Computed values

Task: estimate the HSE06 result for AlGa3Sb3As (Pm).
Answer: volume 27.4 Å³ per atom

Q: What does r2SCAN give for SrMgAgBi (No. 216)?
A: The volume is 27.3 Å³ per atom.

Q: What does PBEsol give for ordered VMo0.75W0.25 (No. 69)?
A: The volume is 14.2 Å³ per atom.

Q: What does MACE-MPA-0 (machine-learned potential) give for Ti2ZnN MAX phase?
A: The volume is 13.4 Å³ per atom.

Q: What does PBEsol give for YScIn2N4 (No. 25) (-1% uniaxial strain parallel to [001])?
A: The volume is 12.6 Å³ per atom.

Q: What does r2SCAN give for Al2WO6 (No. 162) (at 2.5 GPa)?
A: The volume is 9.2 Å³ per atom.

Q: What does LDA give for Zn4Sb2IBr (I-4)?
A: The volume is 27.8 Å³ per atom.

Q: What does SG4 give for Au2HgSnSeTe3 (Cm)?
A: The volume is 30.8 Å³ per atom.

Q: What does SevenNet-0 (machine-learned potential) give for BaIr (R-3m)?
A: The volume is 36.7 Å³ per atom.

Q: What does r2SCAN give for Sc6Al2CN (No. 225) (+2.4% uniaxial strain parallel to [111])?
A: The volume is 17.9 Å³ per atom.

Task: estimate the SCAN+rVV10 result for YRhSe (F-43m).
Answer: volume 20.5 Å³ per atom

Task: estimate the r2SCAN+D3(BJ)-ATM result for Zr2HfN (No. 194).
Answer: volume 17.7 Å³ per atom

Task: estimate the HSE06 result for ordered Cs0.5Rb1.5Se (No. 115).
Answer: volume 45.5 Å³ per atom

Q: What does PBE0+SOC give for RbIn4I5 (I4/m) (+2.25% biaxial strain in the (001) plane)?
A: The volume is 46.8 Å³ per atom.

Q: What does HSE06 give for MgScZr2N (No. 123)?
A: The volume is 18.1 Å³ per atom.

Task: estimate the SevenNet-0 (machine-learned potential) result for TaW3 (P4/nmm).
Answer: volume 16.6 Å³ per atom